- ScPt2In, (110) film, about 7 Å thick: HSE12s+SOC work function 4.37 eV
- GaAl3P3As, (11-20) film, about 10 Å thick (on the ordered crystal's own axes), with N for the outermost As: r2SCAN ionization energy 5.80 eV
- In₄GaAsSb₄ (space group Imm2, no. 44): PET-MAD-S 1.6 (machine-learned potential) (remark: without LO-TO splitting) highest phonon wavenumber at q = 0 (without LO–TO splitting) 209 cm^-1
- V₄C₃ (space group R-3m, no. 166): N12 mean density of states in a window of roughly ±0.2 eV centred on E_F 0.526 states/eV per atom
- MoVSe₂Te₂ (space group Pm, no. 6), isolated sheet, 1L nanosheet: r²SCAN+rVV10 (remark: doubtful) work function 5.69 eV
- SrAu₁₁Cu (space group P-1, no. 2), neutral Cu_Au (next to 8 Au and 2 Cu), simulation box of 26 atoms: HSE06 (remark: doubtful) mean density of states in a window of roughly ±0.4 eV centred on E_F 0.210 states/eV per atom
- In₇AsSb₆ (space group Cm, no. 8), Cd_In (site 7 of 7), substitution level 1/21: PBEsol substitutional energy 0.52 eV
- Hg₆SeTe₅ (space group P2, no. 3), I_Te (site 1 of 3), substitution level 1/10: r²SCAN+SOC theoretical maximum gap around the Fermi energy 0.311 eV, theoretical energy gap between occupied and unoccupied states 0.000 eV
- (010) MgCdZn₃Te₅ surface (space group Imm2, no. 44), 8.8 Å slab: WC conduction band minimum below the vacuum level 3.37 eV
- gamma′-Ni3Al (space group Pm-3m), Fe substituting for Al, 25% Fe: LDA mean density of states in a window of roughly ±0.4 eV centred on E_F 0.970 states/eV per atom, spin polarisation near the Fermi level -19.96 %, total magnetization of the cell 6.519 μB, maximum site-projected spin moment 2.732 μB
- Hf2NbSb (space group P4/mmm): r²SCAN+SOC mean density of states in a window of roughly ±0.4 eV centred on E_F 0.629 states/eV per atom
- WB₂ (space group R-3m, no. 166), Ti_W, with 12.5% titanium: r2SCAN mean density of states in a window of roughly ±0.4 eV centred on E_F 0.256 states/eV per atom